Simulation summary

formula & method & decomposition energy per O2 released [eV per molecule] & first-step weight loss due to O2 release [%] \\
\hline
Föppl-structure Li2O2 & DFT-r2SCAN & 0.33 & 34.9 \\